First-principles data

HSE06 with spin-orbit coupling where it matters, over all directions predicts that GaZn2CuS4 (I-42m) has an electron effective mass of 0.21 electron masses.
r²SCAN, without spin-orbit coupling, over all directions predicts that Tl4SiS4 (Cc) has an electron effective mass of 1.00 electron masses.
HSE06 with spin-orbit coupling where it matters, over all directions predicts that GaZnAgSe3 (Cm) has an electron effective mass of 0.13 electron masses.
r²SCAN, without spin-orbit coupling, over all directions gives cation-ordered wurtzite WZn3N4 an electron effective mass of 1.15 electron masses.
r²SCAN, without spin-orbit coupling, over all directions gives RaSi2O5 (C2/c) an electron effective mass of 0.44 electron masses.
r²SCAN, without spin-orbit coupling, over all directions gives monoclinic indium niobate an electron effective mass of 1.61 electron masses.
HSE06 with spin-orbit coupling where it matters, over all directions predicts that In2TeS4 (C2/m) (carriers: both) has an electron effective mass of 0.25 electron masses.
HSE06 with spin-orbit coupling where it matters, over all directions predicts that AgLa3GeS7 (P6_3) has an electron effective mass of 0.98 electron masses.
HSE06 with spin-orbit coupling where it matters, over all directions gives GaZnLuO4 (R3m) an electron effective mass of 0.35 electron masses.
r²SCAN+rVV10, without spin-orbit coupling, over all directions predicts that Sc2PbTe4 (Pnma) has an electron effective mass of 0.64 electron masses.
r2SCAN gives RbCO2N3 (Pm) an electron effective mass of 2.96 electron masses.
r²SCAN+rVV10, without spin-orbit coupling, over all directions predicts that InSr3P3 (Pnma) has an electron effective mass of 0.37 electron masses.
HSE06 with spin-orbit coupling where it matters, over all directions predicts that Ga4HgAs4S (R3m) has an electron effective mass of 0.07 electron masses.
HSE06 with spin-orbit coupling where it matters, over all directions predicts that In2GeTe (I-42d) has an electron effective mass of 0.03 electron masses.
r²SCAN+rVV10, without spin-orbit coupling, over all directions predicts that SnGe2O6 (P4_2/mnm) has an electron effective mass of 0.25 electron masses.
r²SCAN, without spin-orbit coupling, over all directions predicts that Sr3P2O2S6 (P-3m1) has an electron effective mass of 0.55 electron masses.
r²SCAN, without spin-orbit coupling, over all directions gives Mg2GeSiN4 (Pc) an electron effective mass of 0.32 electron masses.
r²SCAN, without spin-orbit coupling, over all directions gives AlRbSi3O8 (P-1) an electron effective mass of 0.50 electron masses.
HSE06 with spin-orbit coupling where it matters, over all directions predicts that LaWN3 (lanthanum tungsten nitride) (R3c) has an electron effective mass of 1.00 electron masses.
HSE06 with spin-orbit coupling where it matters predicts that BiCs5O (Immm) has an electron effective mass of 0.20 electron masses.
HSE06 with spin-orbit coupling where it matters, over all directions gives InZn2AgS4 (I-42m) an electron effective mass of 0.20 electron masses.
HSE06 with spin-orbit coupling where it matters, over all directions predicts that HgGa4Sb4Te (R3m) has an electron effective mass of 0.03 electron masses.
r²SCAN, without spin-orbit coupling, over all directions predicts that zinc-blende GeSi has an electron effective mass of 0.29 electron masses.
HSE06 with spin-orbit coupling where it matters, over all directions predicts that BiAl2S4 (P4/nnc) has an electron effective mass of 2.87 electron masses.